According to DFT-PBEsol, ZnCd2Mg3Se6 (P3m1) has a wavenumber of the lowest-lying optical phonon at the Brillouin zone centre (negative if imaginary) of 24.57 cm-1.